Q: What does r²SCAN+rVV10 give for PbBe4Hf4Te4 (space group C2/m)?
A: The bulk modulus is 65 GPa.

Q: What does r²SCAN+U give for Nd3Cu2GeTaTe4S3O28 (space group P1, no. 1) (remark: 4f moments left out)?
A: The magnetic moment per atom is 0.00 μB/atom.

Task: estimate the r2SCAN result for Bi11InPd6 (space group C2, no. 5).
Answer: formation energy -0.22 eV per atom

Q: What does r²SCAN+rVV10 give for the (001) surface plane of NbAlF8 (space group P-1, no. 2)?
A: The depth of the valence band maximum below the vacuum level in semilocal DFT is 10.45 eV and the CBM depth below vacuum (semi-local functional) is 4.65 eV.

Q: What does r²SCAN+rVV10 give for Ga3In2Sb3As2 (space group Imm2, no. 44)?
A: The magnetic moment per atom is 0.00 μB/atom.

Q: What does r2SCAN give for Mo15As11 (space group Cm)?
A: The formation energy is -0.22 eV per atom.

Q: What does r2SCAN give for In4Hf8N5 (space group P-6m2, no. 187)?
A: The formation energy is -1.22 eV per atom.

Task: estimate the r²SCAN+U result for the neutral Ni vacancy in MnNi8O9 (space group P-31m, no. 162).
Answer: net magnetic moment of the vacancy supercell relative to the pristine supercell 4 Bohr magnetons